## Si (space group Fd-3m), Nb on Si's site at the Lomer edge dislocation, Burgers vector 1/2⟨110⟩, line along ⟨110⟩, glide plane (001), core structure: 5/7 ring, one defect per 15.4 Å of line
DFT-r2SCAN results
remark: the crystal between the cell's cores is strongly sheared
d_min(Nb–X) in bulk, X = any neighboring atom, charge state 0: 2.51 angstrom
Lowdin charge of Nb, bulk defect in charge state 0: 0.60 e
Hirshfeld-projected atomic moment of niobium in the bulk for defect charge 0: 0.73 μ_B
V_rel in bulk (charge state 0): 10.0 Å^3